First-principles data

SG4 run on HfSn4S9Se (space group Cm), sheet, 2 layers finished: electron affinity = 5.50 eV
r²SCAN run on (100)-oriented BaAl2S4 surface (space group I422, tetragonal), d_slab = 11.5 Å finished: electron affinity = 2.54 eV
r²SCAN+D4 run on (110)-oriented BeCN2 surface (space group I-42d, tetragonal), d_slab = 10.9 Å finished: electron affinity = 1.95 eV
PBEsol+D3(BJ) run on GaSBr (space group Pmn21, orthorhombic), 2D slab, 3 layers thick finished: electron affinity = 4.40 eV
HISS run on (11-20)-oriented CsScS2 surface (space group R3m, rhombohedral), d_slab = 13.4 Å finished: electron affinity = 1.27 eV
MS2 run on (100)-oriented InGa2As2Sb surface (space group Imm2, orthorhombic), d_slab = 8.4 Å finished: electron affinity = 3.88 eV
HSE run on (11-20)-oriented YbZn2As2 surface (space group P-3m1, trigonal), d_slab = 6.2 Å finished: electron affinity = 3.47 eV
GGA-PBEsol run on (110)-oriented rutile TiO2 surface, d_slab = 9.8 Å finished: electron affinity = 6.00 eV [experimental value: TiO2 (rutile, P42/mnm): electron affinity 4 eV (single crystal, derived from Au barrier height, assuming effective mass 9 m0, Au Schottky barrier)]